First-principles data

r2SCAN meta-GGA run on monoclinic Ba2GaGe in No. 11 finished: ω_p = 0.31 eV, rms electron group velocity at E_F = 1.66 ×10⁵ m/s, electrical resistivity times electron MFP = 920 ×10⁻¹⁶ Ω m², ω_p,min = 0.26 eV, plasma frequency along the direction where it is highest = 0.38 eV, resistivity scaling figure of merit ρλ for the best axis = 709 ×10⁻¹⁶ Ω m²
r2SCAN meta-GGA run on orthorhombic VWMo in No. 38 finished: ω_p = 6.14 eV, rms electron group velocity at E_F = 7.11 ×10⁵ m/s, electrical resistivity times electron MFP = 9.90 ×10⁻¹⁶ Ω m², ω_p,min = 5.77 eV, plasma frequency along the direction where it is highest = 6.40 eV, resistivity scaling figure of merit ρλ for the best axis = 9.09 ×10⁻¹⁶ Ω m²
r2SCAN meta-GGA run on monoclinic FeCo2ZnC in No. 12 finished: ω_p = 2.29 eV, rms electron group velocity at E_F = 2.63 ×10⁵ m/s, electrical resistivity times electron MFP = 26.4 ×10⁻¹⁶ Ω m², ω_p,min = 1.95 eV, plasma frequency along the direction where it is highest = 2.55 eV, resistivity scaling figure of merit ρλ for the best axis = 20.8 ×10⁻¹⁶ Ω m²
r2SCAN meta-GGA run on Y3PdGe3 in C2/m finished: ω_p = 2.48 eV, rms electron group velocity at E_F = 3.50 ×10⁵ m/s, electrical resistivity times electron MFP = 29.6 ×10⁻¹⁶ Ω m², ω_p,min = 2.22 eV, plasma frequency along the direction where it is highest = 2.94 eV, resistivity scaling figure of merit ρλ for the best axis = 22.0 ×10⁻¹⁶ Ω m²
r2SCAN meta-GGA run on LaNiPtAl5 in Imm2 finished: ω_p = 4.82 eV, rms electron group velocity at E_F = 7.46 ×10⁵ m/s, electrical resistivity times electron MFP = 16.5 ×10⁻¹⁶ Ω m², ω_p,min = 4.34 eV, plasma frequency along the direction where it is highest = 5.15 eV, resistivity scaling figure of merit ρλ for the best axis = 14.0 ×10⁻¹⁶ Ω m²
r2SCAN meta-GGA run on TmMg2 Laves phase finished: ω_p = 3.56 eV, rms electron group velocity at E_F = 3.83 ×10⁵ m/s, electrical resistivity times electron MFP = 15.6 ×10⁻¹⁶ Ω m², ω_p,min = 3.43 eV, plasma frequency along the direction where it is highest = 3.62 eV, resistivity scaling figure of merit ρλ for the best axis = 15.1 ×10⁻¹⁶ Ω m²
r2SCAN meta-GGA run on Ca2La3Ru in Immm finished: ω_p = 2.34 eV, rms electron group velocity at E_F = 2.50 ×10⁵ m/s, electrical resistivity times electron MFP = 25.2 ×10⁻¹⁶ Ω m², ω_p,min = 1.93 eV, plasma frequency along the direction where it is highest = 2.62 eV, resistivity scaling figure of merit ρλ for the best axis = 20.8 ×10⁻¹⁶ Ω m²
r2SCAN meta-GGA run on MgRh4Zn2Si in P4/mmm finished: ω_p = 5.69 eV, rms electron group velocity at E_F = 7.76 ×10⁵ m/s, electrical resistivity times electron MFP = 12.3 ×10⁻¹⁶ Ω m², ω_p,min = 5.25 eV, plasma frequency along the direction where it is highest = 5.90 eV, resistivity scaling figure of merit ρλ for the best axis = 11.4 ×10⁻¹⁶ Ω m²
r2SCAN meta-GGA run on tetragonal Co3Ni12Rh in No. 123 finished: ω_p = 5.56 eV, rms electron group velocity at E_F = 3.54 ×10⁵ m/s, electrical resistivity times electron MFP = 7.57 ×10⁻¹⁶ Ω m², ω_p,min = 5.40 eV, plasma frequency along the direction where it is highest = 5.64 eV, resistivity scaling figure of merit ρλ for the best axis = 7.37 ×10⁻¹⁶ Ω m²
r2SCAN meta-GGA run on triclinic V6WCr2 in No. 2 finished: ω_p = 3.89 eV, rms electron group velocity at E_F = 2.78 ×10⁵ m/s, electrical resistivity times electron MFP = 10.1 ×10⁻¹⁶ Ω m², ω_p,min = 3.44 eV, plasma frequency along the direction where it is highest = 4.36 eV, resistivity scaling figure of merit ρλ for the best axis = 8.39 ×10⁻¹⁶ Ω m²
r2SCAN meta-GGA run on orthorhombic FePd5Pt6 in No. 65 finished: ω_p = 5.55 eV, rms electron group velocity at E_F = 4.32 ×10⁵ m/s, electrical resistivity times electron MFP = 8.40 ×10⁻¹⁶ Ω m², ω_p,min = 5.07 eV, plasma frequency along the direction where it is highest = 5.94 eV, resistivity scaling figure of merit ρλ for the best axis = 7.35 ×10⁻¹⁶ Ω m²
r2SCAN meta-GGA run on monoclinic YAu2Ga3 in No. 12 finished: ω_p = 4.39 eV, rms electron group velocity at E_F = 6.39 ×10⁵ m/s, electrical resistivity times electron MFP = 17.1 ×10⁻¹⁶ Ω m², ω_p,min = 3.24 eV, plasma frequency along the direction where it is highest = 5.59 eV, resistivity scaling figure of merit ρλ for the best axis = 11.0 ×10⁻¹⁶ Ω m²
r2SCAN meta-GGA run on CaMnZr2N4 in Cmcm finished: ω_p = 1.02 eV, rms electron group velocity at E_F = 2.03 ×10⁵ m/s, electrical resistivity times electron MFP = 106 ×10⁻¹⁶ Ω m², ω_p,min = 0.73 eV, plasma frequency along the direction where it is highest = 1.35 eV, resistivity scaling figure of merit ρλ for the best axis = 72.9 ×10⁻¹⁶ Ω m²
r2SCAN meta-GGA run on CaFe4Ge6 in I-42m finished: ω_p = 0.85 eV, rms electron group velocity at E_F = 1.02 ×10⁵ m/s, electrical resistivity times electron MFP = 84.1 ×10⁻¹⁶ Ω m², ω_p,min = 0.74 eV, plasma frequency along the direction where it is highest = 0.90 eV, resistivity scaling figure of merit ρλ for the best axis = 74.0 ×10⁻¹⁶ Ω m²
r2SCAN meta-GGA run on orthorhombic Sc4Cu3Au in No. 47 finished: ω_p = 4.83 eV, rms electron group velocity at E_F = 5.02 ×10⁵ m/s, electrical resistivity times electron MFP = 11.1 ×10⁻¹⁶ Ω m², ω_p,min = 4.56 eV, plasma frequency along the direction where it is highest = 5.23 eV, resistivity scaling figure of merit ρλ for the best axis = 9.31 ×10⁻¹⁶ Ω m²
r2SCAN meta-GGA run on Mg2Au5 in C2/c finished: ω_p = 6.25 eV, rms electron group velocity at E_F = 10.1 ×10⁵ m/s, electrical resistivity times electron MFP = 13.3 ×10⁻¹⁶ Ω m², ω_p,min = 5.70 eV, plasma frequency along the direction where it is highest = 6.54 eV, resistivity scaling figure of merit ρλ for the best axis = 12.2 ×10⁻¹⁶ Ω m²
r2SCAN meta-GGA run on tetragonal WCrSi4 in No. 123 finished: ω_p = 2.10 eV, rms electron group velocity at E_F = 5.96 ×10⁵ m/s, electrical resistivity times electron MFP = 67.5 ×10⁻¹⁶ Ω m², ω_p,min = 1.88 eV, plasma frequency along the direction where it is highest = 2.49 eV, resistivity scaling figure of merit ρλ for the best axis = 47.1 ×10⁻¹⁶ Ω m²
r2SCAN meta-GGA run on trigonal Nb3Ru3Ge2Si in No. 157 finished: ω_p = 2.78 eV, rms electron group velocity at E_F = 2.67 ×10⁵ m/s, electrical resistivity times electron MFP = 18.0 ×10⁻¹⁶ Ω m², ω_p,min = 1.95 eV, plasma frequency along the direction where it is highest = 3.96 eV, resistivity scaling figure of merit ρλ for the best axis = 9.40 ×10⁻¹⁶ Ω m²
r2SCAN meta-GGA run on cubic Sc2Rh6C in No. 225 finished: ω_p = 5.11 eV, rms electron group velocity at E_F = 5.02 ×10⁵ m/s, electrical resistivity times electron MFP = 9.76 ×10⁻¹⁶ Ω m²
r2SCAN meta-GGA run on tetragonal Ru2MoAl in No. 123 finished: ω_p = 5.71 eV, rms electron group velocity at E_F = 5.63 ×10⁵ m/s, electrical resistivity times electron MFP = 9.12 ×10⁻¹⁶ Ω m², ω_p,min = 2.91 eV, plasma frequency along the direction where it is highest = 6.69 eV, resistivity scaling figure of merit ρλ for the best axis = 6.56 ×10⁻¹⁶ Ω m²
r2SCAN meta-GGA run on hexagonal La2RhSi3 in No. 191 finished: ω_p = 2.64 eV, rms electron group velocity at E_F = 4.23 ×10⁵ m/s, electrical resistivity times electron MFP = 31.8 ×10⁻¹⁶ Ω m², ω_p,min = 2.60 eV, plasma frequency along the direction where it is highest = 2.71 eV, resistivity scaling figure of merit ρλ for the best axis = 25.9 ×10⁻¹⁶ Ω m²
r2SCAN meta-GGA run on tetragonal Ba2InGa4Sn3 in No. 115 finished: ω_p = 4.68 eV, rms electron group velocity at E_F = 9.20 ×10⁵ m/s, electrical resistivity times electron MFP = 23.3 ×10⁻¹⁶ Ω m², ω_p,min = 1.04 eV, plasma frequency along the direction where it is highest = 5.68 eV, resistivity scaling figure of merit ρλ for the best axis = 16.1 ×10⁻¹⁶ Ω m²
r2SCAN meta-GGA run on tetragonal HfCu4Zn8 in No. 139 finished: ω_p = 4.68 eV, rms electron group velocity at E_F = 5.86 ×10⁵ m/s, electrical resistivity times electron MFP = 14.1 ×10⁻¹⁶ Ω m², ω_p,min = 4.46 eV, plasma frequency along the direction where it is highest = 5.07 eV, resistivity scaling figure of merit ρλ for the best axis = 12.6 ×10⁻¹⁶ Ω m²
r2SCAN meta-GGA run on orthorhombic Pt2MnSi in No. 63 finished: ω_p = 4.73 eV, rms electron group velocity at E_F = 7.54 ×10⁵ m/s, electrical resistivity times electron MFP = 17.4 ×10⁻¹⁶ Ω m², ω_p,min = 3.82 eV, plasma frequency along the direction where it is highest = 5.70 eV, resistivity scaling figure of merit ρλ for the best axis = 11.8 ×10⁻¹⁶ Ω m²
r2SCAN meta-GGA run on La2ScPd3Al4 in P-4m2 finished: ω_p = 3.60 eV, rms electron group velocity at E_F = 3.63 ×10⁵ m/s, electrical resistivity times electron MFP = 15.2 ×10⁻¹⁶ Ω m², ω_p,min = 1.70 eV, plasma frequency along the direction where it is highest = 4.24 eV, resistivity scaling figure of merit ρλ for the best axis = 11.0 ×10⁻¹⁶ Ω m²
r²SCAN+rVV10 run on tetragonal SrLa2Bi2 in No. 127 finished: ω_p = 1.11 eV, rms electron group velocity at E_F = 2.46 ×10⁵ m/s, electrical resistivity times electron MFP = 101 ×10⁻¹⁶ Ω m², ω_p,min = 1.08 eV, plasma frequency along the direction where it is highest = 1.13 eV, resistivity scaling figure of merit ρλ for the best axis = 96.7 ×10⁻¹⁶ Ω m²
r2SCAN meta-GGA run on tetragonal LaAgInGa2 in No. 119 finished: ω_p = 4.01 eV, rms electron group velocity at E_F = 7.33 ×10⁵ m/s, electrical resistivity times electron MFP = 23.9 ×10⁻¹⁶ Ω m², ω_p,min = 3.21 eV, plasma frequency along the direction where it is highest = 4.36 eV, resistivity scaling figure of merit ρλ for the best axis = 22.1 ×10⁻¹⁶ Ω m²
r2SCAN meta-GGA run on tetragonal CaCu6Sn2 in No. 123 finished: ω_p = 5.57 eV, rms electron group velocity at E_F = 8.13 ×10⁵ m/s, electrical resistivity times electron MFP = 13.4 ×10⁻¹⁶ Ω m², ω_p,min = 5.13 eV, plasma frequency along the direction where it is highest = 5.77 eV, resistivity scaling figure of merit ρλ for the best axis = 12.3 ×10⁻¹⁶ Ω m²
r2SCAN meta-GGA run on orthorhombic Zr4CO in No. 30 finished: ω_p = 2.20 eV, rms electron group velocity at E_F = 2.17 ×10⁵ m/s, electrical resistivity times electron MFP = 23.6 ×10⁻¹⁶ Ω m², ω_p,min = 1.88 eV, plasma frequency along the direction where it is highest = 2.56 eV, resistivity scaling figure of merit ρλ for the best axis = 18.6 ×10⁻¹⁶ Ω m²
r²SCAN+rVV10 run on monoclinic CuGeSe3 in No. 12 finished: ω_p = 2.28 eV, rms electron group velocity at E_F = 3.29 ×10⁵ m/s, electrical resistivity times electron MFP = 33.3 ×10⁻¹⁶ Ω m², ω_p,min = 0.95 eV, plasma frequency along the direction where it is highest = 2.88 eV, resistivity scaling figure of merit ρλ for the best axis = 23.7 ×10⁻¹⁶ Ω m²
r²SCAN+rVV10 run on orthorhombic BaPdBi2 in No. 63 finished: ω_p = 3.45 eV, rms electron group velocity at E_F = 6.76 ×10⁵ m/s, electrical resistivity times electron MFP = 29.3 ×10⁻¹⁶ Ω m², ω_p,min = 2.22 eV, plasma frequency along the direction where it is highest = 4.30 eV, resistivity scaling figure of merit ρλ for the best axis = 19.1 ×10⁻¹⁶ Ω m²
r2SCAN meta-GGA run on monoclinic W5Mo4 in No. 12 finished: ω_p = 7.20 eV, rms electron group velocity at E_F = 8.35 ×10⁵ m/s, electrical resistivity times electron MFP = 8.41 ×10⁻¹⁶ Ω m², ω_p,min = 6.97 eV, plasma frequency along the direction where it is highest = 7.42 eV, resistivity scaling figure of merit ρλ for the best axis = 7.87 ×10⁻¹⁶ Ω m²